Calculated properties

Within DFT (r2SCAN), Ag interstitial in a-La$_{2}$Si$_{2}$O$_{7}$ (charge +2, mean over cells' lowest sites) (remark: this method missed its lab check; a learned potential made the glass) is found to have a nearest-neighbour distance from Ag of 2.05 Å.